Formula  System  Method  Remark  Result
H2O on an a-SiO2 slab with surface densities of 2.1 trimethylsiloxy and 2.1 OH per nm²  molecular adsorption, coverage 0.69 nm⁻²  RPA@PBEsol//r²SCAN+rVV10  not checked against measurements; distant slab atoms move, so it may depend on the cell's size; one small patch, and a learned potential made the glass; the surface is metastable, as it has a lower form  adsorption energy (negative if bound) -0.48 eV
WOF on W(110)  -  rev-vdW-DF2  this method missed its lab check  adsorption energy (negative if bound) -6.38 eV; formation energy (against W(s), HF(g), H2O(g) and H2(g)) -2.27 eV
DMAC (AlMe2Cl) on bare GaN(10-10)  molecular adsorption, coverage 1.01 nm⁻²  r²SCAN+rVV10  not checked against measurements; counts from the monomer, though the vapour can be largely dimers; at best metastable, as a reacted form is lower in r2SCAN+rVV10  adsorption energy (negative if bound) -2.95 eV
CH(SiI3)CHCHCHCH ring adsorbed on Co/Si-terminated CoSi(100)  -  RPBE//rev-vdW-DF2  the same calculation in rev-vdW-DF2 missed its lab check  adsorption energy (negative if bound) -0.28 eV; formation energy (against HI(g), SiH4(g), CH4(g) and H2(g)) 4.60 eV
cyclo[CH2CH2CH2CH2CH2] adsorbed on Ni(111)  -  r²SCAN+rVV10//rev-vdW-DF2  the same calculation in rev-vdW-DF2 missed its lab check  adsorption energy (negative if bound) -0.64 eV; formation energy (against CH4(g) and H2(g)) 3.28 eV
trifluoroacetylacetone (enol) adsorbed on β-Si3N4(0001) with 6.0 NH2 and 6.0 NH per nm²  molecular adsorption, coverage 0.67 nm⁻²  rev-vdW-DF2//r²SCAN+rVV10  not checked against measurements; at best metastable, as a reacted form is lower in r2SCAN+rVV10  adsorption energy (negative if bound) -0.48 eV
F2 on fluorinated α-Al2O3(0001) with 15.3 bridging F/nm²  molecular adsorption, coverage 0.73 nm⁻²  HSE06-D3//r²SCAN+rVV10  not checked against measurements  adsorption energy (negative if bound) -0.06 eV
ZrCl4 adsorbed on bare anatase TiO2(101)  coverage 0.86 per nm², intact  HSE06-D3//r²SCAN+rVV10  not checked against measurements  adsorption energy (negative if bound) -2.95 eV
Si(100)-(2×1) with one OH and one H on each dimer (OH all on the same side of the row) and adsorbed CO2  molecular adsorption, coverage 0.85 nm⁻²  HSE06-D3//r²SCAN+rVV10  not checked against measurements; at best metastable, as a reacted form is lower in r2SCAN+rVV10  adsorption energy (negative if bound) -0.29 eV
Si(OEt)4 adsorbed on hydroxylated monoclinic HfO2(-111), with 2.3 terminal OH and 2.3 bridging OH per nm²  molecular adsorption, coverage 0.76 nm⁻²  rev-vdW-DF2//r²SCAN+rVV10  not checked against measurements  adsorption energy (negative if bound) -2.10 eV
Si-terminated hexagonal MoSi2(10-11) with adsorbed C2H4  -  optB88-vdW//rev-vdW-DF2  the same calculation in rev-vdW-DF2 missed its lab check  adsorption energy (negative if bound) -1.39 eV; formation energy (against CH4(g) and H2(g)) 0.93 eV
SiF4* on the Si-terminated RhSi(011) surface (MnP structure type, axes b < a < c)  -  optB88-vdW//rev-vdW-DF2  the same calculation in rev-vdW-DF2 missed its lab check  adsorption energy (negative if bound) -0.32 eV; formation energy (against HF(g), SiH4(g) and H2(g)) -5.68 eV
AlMe2(OiPr) adsorbed on bare MgO(100)  coverage 0.71 per nm², intact  HSE06-D3//r²SCAN+rVV10  not checked against measurements; counts from the monomer, though the vapour can be largely dimers  adsorption energy (negative if bound) -3.03 eV
SF4 adsorption complex on fully NH-terminated TiN(111), the NH sitting in the following N layer positions  molecular adsorption, coverage 1.08 nm⁻²  r²SCAN+rVV10  not checked against measurements; an idealized termination  adsorption energy (negative if bound) -0.41 eV
F adatom on the Ru(0001) surface with an initial B areal density of 23.6 nm⁻²  slab cell with a surface area of 1.02 nm²  optB88-vdW//rev-vdW-DF2  the same calculation in rev-vdW-DF2 missed its lab check on clean surfaces; the surface itself rearranges; the layer rearranges into a lower form than its reference; the search may have missed a lower arrangement of the layer  adsorption energy (negative if bound) -5.13 eV; change in adsorption energy from the clean surface (positive if weaker) -0.87 eV
Co(acac)2 adsorbed on Si-terminated CoSi2(111)  acac: acetylacetonate  r²SCAN+rVV10//rev-vdW-DF2  the same calculation in rev-vdW-DF2 missed its lab check; may be bound too weakly, as this method favours another spin  adsorption energy (negative if bound) -2.17 eV; formation energy (against Co(s), CH4(g), H2O(g) and H2(g)) 10.21 eV
Si(OEt)4 adsorbed on bare bixbyite In2O3(111)  molecular adsorption, coverage 0.56 nm⁻²  r²SCAN+rVV10  not checked against measurements  adsorption energy (negative if bound) -2.36 eV
Cu(iPr-amd) adsorbed on Cu(111)  iPr-amd: N,N'-diisopropylacetamidinate  r²SCAN+rVV10//rev-vdW-DF2  the same calculation in rev-vdW-DF2 missed its lab check  adsorption energy (negative if bound) -3.56 eV; formation energy (against Cu(s), CH4(g), NH3(g) and H2(g)) 7.33 eV
TaI4 on N-terminated ε-TaN(10-11)  -  r²SCAN+rVV10//rev-vdW-DF2  the same calculation in rev-vdW-DF2 missed its lab check; some starts fell apart, so it may be short-lived  adsorption energy (negative if bound) -5.76 eV; formation energy (against Ta(s), HI(g) and H2(g)) -8.12 eV
Mo(C6H6)2* on H-precovered Mo(110), 11.4 H nm⁻²  slab cell with a surface area of 1.75 nm²  RPBE//rev-vdW-DF2  the same calculation in rev-vdW-DF2 missed its lab check on clean surfaces  adsorption energy (negative if bound) 0.28 eV; change in adsorption energy from the clean surface (positive if weaker) 0.45 eV
H2O adspecies on the Si termination of Mo3Si(110)  -  optB88-vdW//rev-vdW-DF2  the same calculation in rev-vdW-DF2 missed its lab check  adsorption energy (negative if bound) -0.60 eV
C2H4 adspecies on the Al termination of RuAl(100)  -  rev-vdW-DF2  this method missed its lab check  adsorption energy (negative if bound) -0.94 eV; formation energy (against CH4(g) and H2(g)) 1.42 eV
CH3I adsorbed on Al-terminated γ-TiAl(110)  -  optB88-vdW//rev-vdW-DF2  the same calculation in rev-vdW-DF2 missed its lab check  adsorption energy (negative if bound) -0.46 eV; formation energy (against CH4(g), HI(g) and H2(g)) 0.17 eV
CH3CH2NHCH3 adsorbate on the Ni/Si-terminated NiSi(111) facet  -  rev-vdW-DF2  this method missed its lab check  adsorption energy (negative if bound) -1.58 eV; formation energy (against CH4(g), NH3(g) and H2(g)) 0.86 eV
ZnEt2 adsorbed on fluorinated monoclinic ZrO2(-111), with 18.0 F per nm²  molecular adsorption, coverage 0.75 nm⁻²  rev-vdW-DF2//r²SCAN+rVV10  not checked against measurements; the surface is metastable, as it has a lower form; a bond of the surface opens  adsorption energy (negative if bound) -0.46 eV
hexafluoroacetylacetone (enol) adsorbed on a free monolayer of MoS2, with one top S in 16 missing  molecular adsorption, coverage 0.72 nm⁻²  r²SCAN+rVV10  not checked against measurements  adsorption energy (negative if bound) -0.61 eV
HCl adsorbed on zinc-blende ZnS(110), with one H2S for each top Zn, a third of them split into SH and H  coverage 0.82 per nm², intact  r²SCAN+rVV10  not checked against measurements; the surface is metastable, as it has a lower form; at best metastable, as a reacted form is lower in r2SCAN+rVV10  adsorption energy (negative if bound) -0.46 eV
pyridine adsorbed on bare bixbyite Y2O3(111)  molecular adsorption, coverage 0.52 nm⁻²  RPBE-D3//r²SCAN+rVV10  -  adsorption energy (negative if bound) -1.15 eV
SF6 adsorbate on the clean (0001) surface of cobalt  molecular adsorption, coverage 1.19 nm⁻²  r²SCAN+rVV10  this method missed its lab check; at best metastable, as a reacted form is lower in r2SCAN+rVV10  adsorption energy (negative if bound) -0.28 eV
Mo(CO)6/m-WO3(001) (clean surface)  molecular adsorption, coverage 0.92 nm⁻²  r²SCAN+rVV10  not checked against measurements  adsorption energy (negative if bound) -0.90 eV
H2* on CO-precovered Ir(111), 5.8 CO nm⁻²  slab cell with a surface area of 1.03 nm²  rev-vdW-DF2  this method missed its lab check on clean surfaces  adsorption energy (negative if bound) -0.08 eV; change in adsorption energy from the clean surface (positive if weaker) -0.04 eV